DFT results

Within r²SCAN, on the structure from HSE06, In2C3N6 (space group No. 167) is found to have a r2SCAN electronic dielectric constant ε∞ of 3.80.

two-layer pseudowollastonite (CaSiO3) (space group C2/c) was studied in r²SCAN, on the structure from r²SCANh, where its r2SCAN electronic dielectric constant ε∞ equals 2.71.